A two-dimensional structure of ZnSnSe<sub>2</sub> (space group R3m) (1 monolayer) was studied in DFT-LDA, where its hole mass (harmonic mean over directions) equals 0.219 m_e.

A two-dimensional structure of Hf<sub>3</sub>SeS<sub>5</sub> was studied in GGA-PBEsol, where its lattice constant a equals 6.265 Å, its mean distance to the nearest neighbour equals 2.546 Å, its height between the outermost atoms equals 3.065 Å and its mean distance from Hf to its 6 nearest neighbours equals 2.554 Å.

Within r²SCAN, a zirconium-for-yttrium substitution (ZrY) in YSb (yttrium monoantimonide) (space group F-43m) (1 in every 16 substituted) is found to have a substitution energy of 1.87 eV.

Sn (elemental tin) (space group Ia-3) was studied in vdW-DF2 (remark: doubtful), where its density of states within about 0.2 eV of the Fermi level equals 0.344 states/eV per atom.

Within GGA-PBE, a (100) film of SiO2 (about 8 Å thick, with Se for the outermost O) (remark: doubtful) is found to have a density of states within about 0.2 eV of the Fermi level of 0.088 states/eV per atom.

Within SevenNet-0 (machine-learned potential), half-Heusler FeVSb is found to have a shear modulus (Hill average) of 16.52 GPa, a Young's modulus (Hill average) of 47.39 GPa, an elastic constant C11 of 171.1 GPa, an elastic constant C12 of 94.56 GPa, an elastic constant C44 of 8.65 GPa and a Poisson's ratio (Hill average) of 0.434.

Within GGA-PBE, a neutral Al vacancy in Pt3Al (space group I4/mcm) (32-atom cell, Pt-rich) is found to have a defect formation energy of 0.96 eV.

Within DFT-LDA, the (10-10) surface of Nb<sub>2</sub>Ta<sub>2</sub>BC (space group P-3m1) (film thickness 8.1 Å) is found to have a surface energy of 3.55 J/m2.

A neutral tellurium vacancy (VTe) (site 4 of 4) in ordered W<sub>0.25</sub>Mo<sub>0.75</sub>Te<sub>2</sub> (space group P-6m2) (simulation box of 36 atoms) was studied in vdW-DF-cx, where its net spin moment of the cell equals 2 μB and its largest spin moment on one atom equals 0.623 μB.

Within PBE+D3(BJ), a two-dimensional structure of Sb<sub>2</sub>Se<sub>3</sub> (diantimony triselenide) (space group Pnma) (2 ML) is found to have a hole mass (harmonic mean over directions) of 0.799 m_e.

The (0001) surface of Sc<sub>2</sub>O<sub>3</sub> (scandium sesquioxide) (space group R-3c) (film thickness 9.6 Å) was studied in r²SCAN, where its theoretical band gap equals 4.63 eV. Experimentally, bulk Sc2O3 (cubic, Ia-3) has a band gap of 6.0 eV.

Within PET-OMAD-S (machine-learned potential), the (100) surface of WMoN2 (space group Pmm2) (7.1 Å film) is found to have a surface energy of 2.00 J/m2.

Within r²SCAN, SnHfO<sub>4</sub> (space group P2<sub>1</sub>/c) is found to have a theoretical band gap of 3.33 eV.

Within DFT-LDA, a chlorine-for-selenium substitution (ClSe) in a sheet of Ti<sub>4</sub>S<sub>4</sub>TeSe<sub>3</sub> (1 in every 9 substituted) (remark: doubtful: it includes the strain energy of another functional's geometry) is found to have a substitution energy of -1.17 eV.

Co<sub>2</sub>PBr (space group P-6m2) was studied in PW91 (remark: doubtful), where its density of states within about 0.4 eV of the Fermi level equals 0.672 states/eV per atom.

Within HSE06@PBE, a two-dimensional structure of ordered W<sub>0.5</sub>Mo<sub>0.5</sub>Te<sub>2</sub> (space group C2/m) (1 monolayer) is found to have a theoretical band gap of 1.62 eV.

Within RPBE, the (001) surface of rutile-type ruthenia (film thickness 6.2 Å) is found to have a density of states within about 0.2 eV of the Fermi level of 0.583 states/eV per atom.

Within GGA-PBEsol, the (100) surface of GeSc<sub>2</sub>SeTe<sub>3</sub> (space group Imm2) (film thickness 8.6 Å) is found to have an ionization energy of 4.61 eV.

BP (boron monophosphide) (space group Imm2) (biaxially strained by -1.2% in the (110) plane) was studied in HSE06@PBE, where its theoretical widest gap near the Fermi level equals 1.829 eV and its theoretical gap between filled and empty levels equals 1.829 eV. In the lab, unstrained BP (adamantine, F-43m) shows a band gap of 2.0 eV (300 K).

t-hafnium(IV) oxide was studied in r²SCAN, where its theoretical band gap equals 5.18 eV. Measurements on HfO2 (phase not stated) find a band gap of 5.8 eV (approximate value).

Within GGA-PBEsol, a silicon-for-gallium substitution (SiGa) (site 3 of 3) in Al<sub>2</sub>Ga<sub>3</sub>As<sub>4</sub>Sb (space group Cm) (1 in every 9 substituted) is found to have a lattice constant a of 7.139 Å, a lattice constant b of 4.105 Å, a lattice constant c of 16.71 Å, a mean distance from the doped site to its 4 nearest neighbours of 2.432 Å and a change in volume per atom of 0.044 %.

Within GGA-PBE, the (111) surface of Mo (space group Im-3m) (5.5 Å film) is found to have a density of states within about 0.2 eV of the Fermi level of 1.285 states/eV per atom.

MgCaO<sub>4</sub> (space group P2<sub>1</sub>/c) was studied in GGA-PBEsol (remark: without LO-TO splitting), where its top optical phonon equals 894 cm-1.

A neutral Mg-on-Li antisite in LiMg7 (space group P-6m2) (under +0.5% of biaxial strain in the (0001) plane, 48-atom cell) was studied in PBE+D3(BJ), where its density of states within about 0.4 eV of the Fermi level equals 0.389 states/eV per atom.